Simulation summary

| Crystal | System | Functional | Remark | Result |
|---|---|---|---|---|
| Zn-doped GaAlAs2 (P-4m2, 1.4×10²¹ cm⁻³, 12.5% of Al sites substituted) | periodically doped ordered alloy, neutral impurities, r2SCAN cell parameters from before doping, excluding SOC | LAK on r2SCAN geometries | not checked against measurements | cell volume times rms matrix element of the dopant potential between valence states separated by 0.78 Å⁻¹ and lying 0.23 eV from the band edge 85 eV Å³ |
| Mg-doped BAs (F-43m, 6.25% of B sites substituted, 2.3×10²¹ cm⁻³) | periodically doped with neutral impurities, r2SCAN cell parameters from before doping, excluding SOC | LAK on r2SCAN geometries | not checked against measurements | cell volume times rms matrix element of the dopant potential between valence states separated by 0.93 Å⁻¹ and lying 0.52 eV from the band edge 160 eV Å³ |
| Ge (Fd-3m) with V on 1.56% of the Ge sites (6.8×10²⁰ cm⁻³) | periodic array of neutral dopants, at the undoped r2SCAN lattice, no spin-orbit coupling, conduction band edge taken at L | LAK on r2SCAN geometries | not checked against measurements | cell volume times rms matrix element of the dopant potential between valence states separated by 0.55 Å⁻¹ and lying 0.38 eV from the band edge 62 eV Å³ |
| Zn-doped BAs (F-43m, 6.25% of B sites substituted, 2.3×10²¹ cm⁻³) | periodically doped with neutral impurities, r2SCAN cell parameters from before doping, excluding SOC | r2SCAN | not checked against measurements | cell volume times rms matrix element of the dopant potential between valence states separated by 0.93 Å⁻¹ and lying 0.52 eV from the band edge 130 eV Å³ |